When a missing Ir atom in amorphous Ir$_{45}$Ta$_{55}$ (site average) is calculated with RPBE on r2SCAN geometries (remark: not checked against measurements; a learned potential made the glass; only 2 sites gave a value; sites were chosen for an easy hop of the host's atom), the activation barrier for an adjacent Ir atom to fill the vacancy is 0.98 eV.